DFT results

gallium monoarsenide, complex formed by a missing Ga atom and H at an interstitial site, charge 0, spin 1, about Cs symmetry, nucleus: As with 4 Ga at 2.45 to 2.48 Å, 4.08 Å from the atom with the most spin, mean of 2 alike by HSE06 (remark: the ground state is unsure; the isotropic part lacks core polarization; in a test radical the isotropic part was over 25% off the all-electron value) → isotropic hyperfine coupling to arsenic-75 13.3 MHz, axial component T of the As-75 hyperfine tensor (A∥ = a_iso + 2T) 8.76 MHz
alpha-quartz SiO2 [P3221], As on Si's site next to As on Si's site, charge +1, spin 1/2, about C1 symmetry, nucleus: As with 4 O at 1.68 Å, part of the defect, 3.15 Å from the atom with the most spin by DD-PBE0 on HSE06 geometries (remark: this charge is never the stable one; the isotropic part lacks core polarization) → isotropic hyperfine coupling to arsenic-75 -29.8 MHz, axial component T of the As-75 hyperfine tensor (A∥ = a_iso + 2T) 4.27 MHz